* CuGaCl3Br (space group P1, triclinic): PBEsol (remark: without LO-TO splitting) highest zone-center phonon 345 cm⁻¹
* SrLu2HfO6 (space group R-3): MACE-MPA-0+D3(BJ) (machine-learned potential) (remark: without LO-TO splitting) highest zone-center phonon 680 cm⁻¹
* CoFeAl (space group I4mm): SevenNet-l3i5 (machine-learned potential) (remark: doubtful: it relaxed to a cell whose proportions differ from the given one's by over 8%; without LO-TO splitting) highest zone-center phonon 310 cm⁻¹
* Ti2Mn3Al (space group Cmmm, orthorhombic): PET-OMat-S (machine-learned potential) (remark: without LO-TO splitting) highest zone-center phonon 371 cm⁻¹
* PbZn3S2Se2 (space group Cmm2): PBEsol (remark: without LO-TO splitting) highest zone-center phonon 325 cm⁻¹
* FeCo2Rh (space group I4/mmm, tetragonal): PBEsol (remark: without LO-TO splitting) highest zone-center phonon 266 cm⁻¹
* Ti6In2N (space group P4/mmm, tetragonal): PET-OMat-S (machine-learned potential) (remark: without LO-TO splitting) highest zone-center phonon 576 cm⁻¹
* γ-TiAl (space group P4/mmm), +2.25% uniaxial strain along [110]: r2SCAN (remark: without LO-TO splitting) highest zone-center phonon 316 cm⁻¹